Simulation summary

r2SCAN meta-GGA gives interstitial oxygen at the asymmetric Σ27 grain boundary (1 -4 1)/(-11 -4 5) in body-centred cubic tungsten (35.4° misorientation) (site 3 of 88, sorted from most to least stable with an ML potential, 0.78 solute atoms nm⁻²) (remark: not checked against measurements) a segregation energy E_seg, referenced to the lowest-energy site in bulk W (negative means segregation is favorable) of -3.31 eV.